Simulation summary

Within PET-MAD-S 1.6 (machine-learned potential), Hg<sub>3</sub>SSe<sub>2</sub> in P31m (remark: without LO-TO splitting) is found to have a highest zone-center phonon of 247 cm⁻¹.